Calculated properties

Formula & Symmetry & Method & Enthalpy of formation [eV atom⁻¹] \\
\hline
filled skutterudite ThPt$_{4}$Ge$_{12}$ & - & PBE & -0.39 \\
Y$_{4}$Fe$_{3}$C$_{3}$ & P-43n, No. 218 & r2SCAN & -0.23 \\
ZnBe$_{4}$O$_{5}$ & I-4, No. 82 & r2SCANh & -2.67 \\
Fe$_{2}$Ga$_{2}$S$_{5}$ & P6$_{3}$/mmc, No. 194 & r2SCAN+rVV10 & -0.66 \\